Simulation summary

A Ga atom (bonded to 4 O at 1.81 to 1.86 Å) in amorphous InGaZnO4 generated with a cooling rate of 270 K/ps (defect-free, quenched sample 7) was studied in r²SCAN with semicore states (remark: such values missed their lab check; a learned potential made the glass), where its C_Q(⁷¹Ga) equals 13.3 MHz.